Computed values

r2SCAN-D4//ωB97X-D3(BJ) predicts that the product-side complex along the gas-phase abstraction path from MoCl4 + SiCl3 to MoCl3 + SiCl4 (quartet electronic state) (remark: not checked against measurements) has a ΔH_298 with respect to the isolated reactants of -101.1 kJ mol⁻¹.